{"compound": "gaseous SiMe3(dmp)", "system": "name: (3-dimethylaminopropyl)trimethylsilane", "method": "binary-encounter-Bethe (BEB) theory on G0W0 levels//ωB97X-D3(BJ)", "remark": "not checked against measurements", "electron-impact TICS at 70 eV [Å²]": 30.7, "electron-impact TICS at 100 eV [Å²]": 29.6, "electron-impact TICS at 200 eV [Å²]": 23.0, "electron-impact TICS at 500 eV [Å²]": 13.3, "electron-impact TICS at 1000 eV [Å²]": 8.01}